DFT results

| Compound | Symmetry | System | Theory | Result |
|---|---|---|---|---|
| Ti$_5$Rh$_4$Pt(110) | P4/mmm | 8.2 Å thick film | r²SCAN | average nearest-neighbor distance 2.605 angstrom; extent of the slab's atomic coordinates along the surface normal 6.665 angstrom; shortest interatomic contact 2.519 angstrom |
| Hf$_2$PdNi$_3$Al$_2$(11-20) | P3m1 | 6.1 Å thick film | r²SCAN | average nearest-neighbor distance 2.471 angstrom; extent of the slab's atomic coordinates along the surface normal 4.246 angstrom; shortest interatomic contact 2.353 angstrom |
| Ta$_3$Mo$_2$(110) | I4/mmm | 6.8 Å thick film | r²SCAN | average nearest-neighbor distance 2.718 angstrom; extent of the slab's atomic coordinates along the surface normal 4.500 angstrom; shortest interatomic contact 2.697 angstrom |
| In$_2$Ga$_2$SSe$_3$ | Pm | isolated sheet, 2L | HSE06+D3 | average nearest-neighbor distance 2.461 angstrom; distance between the outermost atomic planes 13.56 angstrom; average spacing between neighboring layers 8.417 angstrom |
| Zn$_5$S$_2$SeTe$_2$(100) | I-4m2 | 6.1 Å thick film | HSE | average nearest-neighbor distance 2.413 angstrom; extent of the slab's atomic coordinates along the surface normal 4.714 angstrom; shortest interatomic contact 2.304 angstrom |
| BSi2As | I-42d | (110) surface, 9.0 Å film | r²SCAN | average nearest-neighbor distance 2.055 angstrom; extent of the slab's atomic coordinates along the surface normal 7.687 angstrom; shortest interatomic contact 1.895 angstrom |
| BaCd$_2$(110) | Imma | 8.8 Å thick film | r²SCAN | average nearest-neighbor distance 3.123 angstrom; extent of the slab's atomic coordinates along the surface normal 7.795 angstrom; shortest interatomic contact 2.929 angstrom |
| Ba$_2$Bi$_2$S$_5$(100) | C2/m | 11.8 Å thick film | HSE | average nearest-neighbor distance 2.781 angstrom; extent of the slab's atomic coordinates along the surface normal 9.181 angstrom; shortest interatomic contact 2.593 angstrom |